Computed values

Calculations on Ti$_2$SO in Imm2 with SevenNet-0+D3(BJ) (machine-learned potential) yield a heat of formation of -1.91 eV per atom. With MACE-MPA-0+D3(BJ) (machine-learned potential), we obtain for the lutetium aluminum gallium oxide LuAlGa$_2$O$_6$ in Cm a heat of formation of -2.78 eV per atom. With DFT (PBEsol), we obtain for CoNiGeSi in Pmm2 a heat of formation of -0.36 eV per atom. Calculations on orthorhombic gadolinium scandate with DFT (PBE) yield a heat of formation of -3.49 eV per atom. Calculations on Pd$_{16}$SbPI$_2$ in I-4 with MACE-MPA-0 (machine-learned potential) yield a heat of formation of -0.13 eV per atom. With PET-MAD-S 1.6 (machine-learned potential), we obtain for Bi$_2$Sb$_2$Se$_3$Te$_3$ in Cm a heat of formation of -0.28 eV per atom. With DFT (PBE), we obtain for CdZnSSe in P3m1 a heat of formation of -0.67 eV per atom. Calculations on Cs$_5$Sr$_2$Bi$_3$ intermetallic in I4/mmm with PET-OMat-S+D3(BJ) (machine-learned potential) yield a heat of formation of -0.52 eV per atom. Calculations on Ti3NbSi8 in Amm2 with DFT (PBEsol) yield a heat of formation of -0.63 eV per atom. Calculations on θ-Al2O3 in C2/m with r2SCAN+D4 (remark: doubtful: it includes the strain energy of another functional's geometry) yield a heat of formation of -3.40 eV per atom. Measurements on Al2O3 (corundum (α), R-3c) find a formation enthalpy of -399.09 kcal/mol (298 K). With DFT (PBE), we obtain for 1T''-niobium ditelluride a heat of formation of -0.47 eV per atom. Calculations on GaAlP2 in P3m1 with revPBE+D3(BJ) (remark: doubtful: it includes the strain energy of another functional's geometry) yield a heat of formation of -0.43 eV per atom. With DFT (PBEsol), we obtain for MgCdB$_4$H$_{16}$ in Cmm2 a heat of formation of -0.10 eV per atom. With DFT (r2SCAN), we obtain for titanium dioxide(B) (remark: doubtful: it includes the strain energy of another functional's geometry) a heat of formation of -3.33 eV per atom. Measurements on TiO2 (phase not stated) find a formation enthalpy of -939.7 kJ/mol (298.15 K). Calculations on Hf$_2$SnS$_2$Se$_4$ in Cm with AM05 (remark: doubtful: it includes the strain energy of another functional's geometry) yield a heat of formation of -1.07 eV per atom. Calculations on the hafnium niobium nitride Hf$_3$NbN$_4$ in Pm-3m with DFT (PBEsol) yield a heat of formation of -1.77 eV per atom. With PET-OMat-S (machine-learned potential), we obtain for Al$_6$AsP$_2$Sb$_3$ in Cm a heat of formation of -0.30 eV per atom. Calculations on zinc-blende SiGe in F-43m with SevenNet-l3i5 (machine-learned potential) yield a heat of formation of 0.02 eV per atom. Calculations on a sheet of BiSb5Se6Te3 with MACE-MPA-0 (machine-learned potential) yield a heat of formation of -0.23 eV per atom. Calculations on ordered Zr$_{0.5}$Ti$_{0.5}$O$_2$ in P2$_1$ with DFT (PBEsol) (remark: doubtful: it includes the strain energy of another functional's geometry) yield a heat of formation of -3.32 eV per atom. In experiments on ZrTiO4 (Pbcn), the formation enthalpy is -2024.1 kJ/mol, or -3.4964 eV/atom (298 K). With DFT (r2SCAN), we obtain for CaPtGa in Pnma a heat of formation of -0.99 eV per atom. Calculations on chalcopyrite copper gallium diselenide with DFT (r2SCAN) (remark: doubtful: it includes the strain energy of another functional's geometry) yield a heat of formation of -0.57 eV per atom. As measured, CuGaSe2 (I-42d) has a formation enthalpy of -316.6 kJ/mol. With r2SCAN+D3(BJ), we obtain for In3PAsSb in Cm (remark: doubtful: it includes the strain energy of another functional's geometry) a heat of formation of -0.29 eV per atom. Calculations on sodium thioarsenate in P-42$_1$c with DFT (PBE) yield a heat of formation of -0.77 eV per atom.